First-principles data

Task: estimate the PBE result for the (110) surface of B2 NiAl (Pm-3m) (8.2 Å film).
Answer: nearest-neighbor distance averaged over all atoms 2.457 angstrom, film thickness measured between the outermost atomic centers 6.275 angstrom and minimum atomic pair distance r$_{min}$ 2.416 angstrom

Q: What does revPBE give for MnCoPd3Pt3 (P-4m2)?
A: The near-Fermi-level density of states (DOS, window half-width ≈ 0.4 eV) is 1.077 states/eV per atom, the spin polarization P close to the Fermi level is -26.39 % and the largest atomic spin magnetic moment is 3.828 μ_B.

Task: estimate the PBE result for SrAl$_4$ (I4/mmm).
Answer: near-Fermi-level density of states (DOS, window half-width ≈ 0.4 eV) 0.289 states/eV per atom

Q: What does PBE give for substitutional N on the O site (N$_\text{O}$) (site 1 of 2) in potassium peroxide (P-62m) (1 out of 18)?
A: The total spin moment m$_s$ of the cell is 1 μ_B.

Q: What does PBEsol give for an atomically thin sheet of Pt$_2$S$_2$TeSe (remark: doubtful)?
A: The electron affinity (EA) is 5.09 eV.

Q: What does PBE give for substitutional Sn on the P site (Sn$_\text{P}$) (next to 3 Al and 1 In) in CuPt-ordered InAlP$_2$ (R3m) (1 out of 14) (remark: doubtful: it includes the strain energy of another functional's geometry)?
A: The substitutional energy is 2.25 eV.

Task: estimate the PET-OMat-S (machine-learned potential) result for PbCdSSe (P6$_3$mc).
Answer: volume per atom 29.8 A^3/atom

Q: What does Buckingham (force field) give for the (010) brookite titania surface (13.9 Å thick film)?
A: The specific surface energy is 2.18 J m⁻².
As measured, TiO2 (brookite, Pbca) has a mean surface energy of 1 J/m² (calorimetry).